First-principles data

Q: What does r2SCAN meta-GGA give for the RhCo (11-20) surface in R-3m (5.2 Å film)?
A: The average DOS within approximately ±0.2 eV of the Fermi level is 0.723 states/eV per atom, the spin polarisation of the electronic states near the Fermi level is -61.37 % and the maximum atom-resolved spin moment is 2.160 μ_B.

Q: What does DFT-LDA give for a sheet of SnSSe in P3m1 (1 layer)?
A: The cleaving energy is 0.19 J m⁻².

Task: estimate the PET-MAD-S 1.6 (machine-learned potential) result for RuCuAl4 in I422 (remark: doubtful: the cell is unstable against strain in DFT).
Answer: bulk modulus B_0 106 GPa

Q: What does PET-MAD-S 1.6 (machine-learned potential) give for the (010) surface of Cd2HgSTe2 in Imm2 (4.5 Å film)?
A: The γ_surf is 0.23 J m⁻².

In the lab, BN (cubic, F-43m) shows an electron affinity of -0.3 eV.
Q: What does HSE06@PBE give for the w-BN (11-20) surface in P63mc (6.4 Å film)?
A: The electron affinity is 2.25 eV.

Task: estimate the DFT (PBEsol) result for InGaAlN3 in P21.
Answer: mean In–neighbor distance (4 nearest neighbors) 2.161 Å

Q: What does DFT (PBEsol) give for Sn incorporated on the Sb sublattice in L21 MnNi2Sb (1 in 8)?
A: The cell parameter a is 5.967 Å, the average of the 8 shortest interatomic distances from the doping site is 2.614 Å and the atomic volume change ΔΩ/Ω_0 is -0.108 %.

In experiments on bulk SiC (2H, P63mc), the band gap is 3.2 eV.
Task: estimate the DFT (PBE) result for the wurtzite SiC (10-10) surface (13.3 Å film, hydrogen-capped).
Answer: calculated band gap 2.71 eV

Task: estimate the r2SCAN meta-GGA result for CdHgSSe in P3m1.
Answer: E_form -0.47 eV/atom

Q: What does PET-MAD-S 1.6 (machine-learned potential) give for the (010) surface of Lu2Se3 in Immm (11.0 Å film)?
A: The γ_surf is 0.46 J m⁻².

Q: What does GFN1-xTB (tight binding) give for a sheet of Pt4Se5S3 (remark: doubtful: the cell and its end members may not have kept one structure)?
A: The ΔE_mix vs. isostructural 2D PtS2 and 2D PtSe2 is -9.626 meV atom⁻¹.

Task: estimate the r²SCAN+rVV10 result for TaVN2 in P-6.
Answer: calculated band gap 0.00 eV

Q: What does r2SCAN meta-GGA give for Zn2SeS in P-4m2 (remark: doubtful: it includes the strain energy of another functional's geometry)?
A: The ZnS–ZnSe mixing energy (F-43m endmembers as reference) is 10.06 meV atom⁻¹.

Task: estimate the PET-OMat-S (machine-learned potential) result for the (11-20) surface of CuMnSe2 in R-3m (7.4 Å film).
Answer: γ_surf 0.42 J m⁻²

Task: estimate the PET-OMAD-S (machine-learned potential) result for the GeSi3 (100) surface in Pmn21 (11.6 Å film, hydrogen-capped).
Answer: surface energy referenced to the bulk and molecular H2 0.180 J m⁻²

Q: What does r2SCAN meta-GGA give for a neutral O vacancy (6-fold site) in Sr2RuNbO6 in I4/m (30-atom cell)?
A: The average DOS within approximately ±0.4 eV of the Fermi level is 0.257 states/eV per atom, the spin polarisation of the electronic states near the Fermi level is -90.01 %, the net μ_spin per cell is 3 μ_B and the maximum atom-resolved spin moment is 0.949 μ_B.

Q: What does HSE06@PBE give for a neutral S-on-Pt antisite defect in a sheet of HfZrPtS6 (36-atom cell) (remark: doubtful)?
A: The electron affinity is 4.69 eV.

Task: estimate the r2SCAN meta-GGA result for Se incorporated on the S sublattice (next to 3 Sn) in ZrSn3S8 in R-3m (1 in 16).
Answer: cell parameter a 7.423 Å, lattice parameter c 18.13 Å, average of the 3 shortest interatomic distances from the doping site 2.679 Å and atomic volume change ΔΩ/Ω_0 0.949 %

Q: What does DFT (PBEsol) give for a neutral Ta-site vacancy in Ti2TaN3 in P-3m1 (48-atom cell)?
A: The average displacement of first-nearest-neighbor atoms away from the defect site is 0.014 Å and the largest displacement of a host atom is 0.113 Å.

Q: What does revPBE give for a (110) film of MnGa (about 9 Å thick ({100} on the underlying cubic axes), with Pt for the outermost Ga)?
A: The calculated band gap is 0.00 eV.

Q: What does DFT (PBEsol) give for Ta incorporated on the Ti sublattice in HfZrTi2Si8 in Cm (25% Ta)?
A: The average DOS within approximately ±0.4 eV of the Fermi level is 0.328 states/eV per atom.

Task: estimate the PW91 result for the (0001) surface of 4H diamond (C) in P63/mmc (16.5 Å film, hydrogen-capped).
Answer: surface energy referenced to the bulk and molecular H2 -1.058 J m⁻²

Task: estimate the DFT-LDA result for Ga3PO7 in R3m.
Answer: calculated band gap 2.86 eV

Task: estimate the DFT (PBEsol) result for N substituting for O (site 1 of 2) in InGaAl2O6 in R3 (8.33% N).
Answer: net μ_spin per cell 1 μ_B and maximum atom-resolved spin moment 0.484 μ_B

Task: estimate the r2SCAN meta-GGA result for the MoCo (101) surface in P4/mmm (8.5 Å film).
Answer: calculated band gap 0.00 eV

Task: estimate the MACE-MPA-0+D3(BJ) (machine-learned potential) result for a sheet of CdZnCl4 in C2/m (1 layer).
Answer: E_form -1.22 eV/atom

Q: What does DFT (PBE) give for the ZnGeN2 (11-20) surface in R3m (4.8 Å film)?
A: The ionization potential is 5.61 eV.

Task: estimate the PBE+D3(BJ) result for IrBr3 in C2/m.
Answer: calculated lowest direct band-gap energy E_dir 1.503 eV

Task: estimate the DFT (PBE) result for a neutral As-on-Al antisite defect in Ga3AlAs4 in Amm2 (32-atom cell).
Answer: average displacement of first-nearest-neighbor atoms away from the defect site 0.130 Å and largest displacement of a host atom 0.141 Å

Q: What does DFT (PBE) give for a neutral Si-site vacancy (site 1 of 2) in TaTi3Si4 in Pmmm (32-atom cell)?
A: The average displacement of first-nearest-neighbor atoms away from the defect site is -0.035 Å and the largest displacement of a host atom is 0.137 Å.

Q: What does DFT (PBE) give for In3Ga2PAs4 in R3m?
A: The frequency of the lowest Γ-point optical mode (negative values denote imaginary frequencies) is 33.01 1/cm.

Q: What does DFT (PBEsol) give for the FeB-type TiSi (010) surface (10.9 Å film)?
A: The average DOS within approximately ±0.2 eV of the Fermi level is 0.554 states/eV per atom.